| crystal | space group | system | theory | nearest-neighbor Er-P distance (charge state 0) [Å] | off-centre displacement of the Er atom at charge 0 [Å] |
|---|---|---|---|---|---|
| ordered In0.5Al0.5P | P-4m2 | Er substitutional on In | DD-RSH-CAM | 2.64 | 0.02 |